Simulation summary

Formula & Space group & System & Theory & Remark & Result \\
\hline
orthorhombic HfBa$_{3}$F$_{10}$ & Cmcm, orthorhombic & Nb$_{\mathrm{Hf}}$ center & HSE & - & transition level above valence band (+1/0) 4.76 eV; transition level below conduction band (+1/0) 4.19 eV; transition level above valence band (0/-1) 7.24 eV; transition level below conduction band (0/-1) 1.71 eV \\
ScGa3N4 & Cm & N vacancy, site 2a at 0.06 0 0.71 & r2SCAN with HSE06 band edges & further charges may be stable & transition level above valence band (+3/+2) 0.64 eV; transition level below conduction band (+3/+2) 2.75 eV; transition level above valence band (+2/+1) 0.91 eV; transition level below conduction band (+2/+1) 2.48 eV; transition level above valence band (+1/0) 2.71 eV; transition level below conduction band (+1/0) 0.68 eV \\
tetragonal Cu$_{2}$BiLaO$_{2}$Se$_{2}$ & P4mm, tetragonal & V$_{\mathrm{Cu}}$ center & HSE & - & transition level above valence band (0/-1) 0.01 eV; transition level below conduction band (0/-1) 1.00 eV \\
trigonal Bi$_{4}$GeSe$_{7}$ & P$\bar{3}$m1, trigonal & V$_{\mathrm{Bi}}$ center, site 2d at 1/3 2/3 0.15 & HSE & By its imaginary polar vibration the perfect crystal would distort at 0 K, and these numbers are for the undistorted form & transition level above valence band (+1/-3) 0.30 eV; transition level below conduction band (+1/-3) 0.56 eV \\
monoclinic Li$_{2}$O$_{2}$ & C2/m, monoclinic & N$_{\mathrm{O}}$ center & HSE & - & transition level above valence band (+1/0) 1.29 eV; transition level below conduction band (+1/0) 3.61 eV; transition level above valence band (0/-1) 3.82 eV; transition level below conduction band (0/-1) 1.09 eV \\
orthorhombic Bi$_{2}$ZnBa$_{2}$ & Ibam, orthorhombic & K$_{\mathrm{Ba}}$ center & r2SCAN+rVV10 with HSE06 band edges & - & transition level above valence band (0/-1) 0.01 eV; transition level below conduction band (0/-1) 0.54 eV \\
double perovskite YBa$_{2}$SbO$_{6}$ & - & F$_{\mathrm{O}}$ center & r2SCAN with HSE06 band edges & - & transition level above valence band (+1/-1) 4.16 eV; transition level below conduction band (+1/-1) 1.56 eV \\
cubic GaP & - & H$_{\mathrm{i}}$–O$_{\mathrm{P}}$ pair & r²SCAN & at or just beyond a band edge in HSE06 & transition level above valence band (0/-2) 1.92 eV \\